Calculated properties

1. TiO2-II (space group Pbcn, no. 60), Re_Ti center, 1 in 8: r2SCAN+rVV10 total magnetic moment per cell 3 Bohr magnetons, largest local magnetic moment (spin contribution) 1.544 Bohr magnetons
2. wadsleyite (Mg2SiO4) (space group Imma), Mn substituting for Mg (site 1 of 3), 1 in 8: LDA+U total magnetic moment per cell 5 Bohr magnetons, largest local magnetic moment (spin contribution) 4.590 Bohr magnetons
3. Mg3BN3 (space group P63/m, no. 176), B_i^0 center, 28-atom cell: rMS-RPBEl total magnetic moment per cell 1 Bohr magnetons, largest local magnetic moment (spin contribution) 0.259 Bohr magnetons
4. PbSe2 (space group I4/mcm, no. 140), substitutional vanadium on the Pb site, 12.5% V: TM (remark: doubtful: the moment doesn't fit the electron count, so bands are partly filled on this k-mesh) total magnetic moment per cell 2.844 Bohr magnetons, largest local magnetic moment (spin contribution) 2.205 Bohr magnetons